DFT results

According to DFT (r2SCAN), MgRh2Sn (P4/mmm, no. 123) has a permittivity at 633 nm (ε1) of 1.5 and a permittivity at 633 nm (ε2) of 18.